{"compound": "YScCu2", "space_group": "Fm-3m", "method": "GGA-PBEsol", "bulk modulus B [GPa]": 87}
{"compound": "Zr2Ge", "space_group": "I4/mcm", "method": "DFT-LDA", "bulk modulus B [GPa]": 135}
{"compound": "Sr2AlO4", "space_group": "I4/mmm", "method": "HSE12s", "bulk modulus B [GPa]": 125}
{"compound": "TaNi2", "space_group": "Immm", "method": "GGA-PBEsol", "bulk modulus B [GPa]": 235}
{"compound": "PtPdAg4", "space_group": "Pmmm", "method": "EAM (force field)", "bulk modulus B [GPa]": 144}
{"compound": "TiIr", "space_group": "Cmmm", "method": "GGA-PBEsol", "bulk modulus B [GPa]": 246}
{"compound": "Ti3VMo2Ru2N4", "space_group": "C2", "method": "GGA-PBEsol", "remark": "doubtful: it relaxed to a cell whose proportions differ from the given one's by over 8%", "bulk modulus B [GPa]": 233}
{"compound": "Zr2CdZn6", "space_group": "P6/mmm", "method": "PET-OMAD-S (machine-learned potential)", "bulk modulus B [GPa]": 88}
{"compound": "BaAs2B2O7", "space_group": "R32", "method": "GGA-PBEsol", "bulk modulus B [GPa]": 92}
{"compound": "Ca2PdPtH8", "space_group": "C2/m", "method": "PET-OMAD-S (machine-learned potential)", "remark": "doubtful: it relaxed to a cell whose proportions differ from the given one's by over 8%", "bulk modulus B [GPa]": 44}
{"compound": "Y3LuGaB3", "space_group": "Cm", "method": "MACE-MPA-0 (machine-learned potential)", "bulk modulus B [GPa]": 58}
{"compound": "ZrCo3Si2", "space_group": "P6/mmm", "method": "PET-OMat-S (machine-learned potential)", "bulk modulus B [GPa]": 194}